Computed values

ZrNbO4 (P-4m2), neutral Zr antisite on the Nb site (Zr_{Nb}), 24-atom supercell, referenced to the pure elements / DFT-PBEsol / formation energy -3.30 eV
scheelite SrWO4 (I41/a), neutral W vacancy, 24-atom cell, from the pure elements / DFT-PBE (remark: doubtful) / formation energy 17.44 eV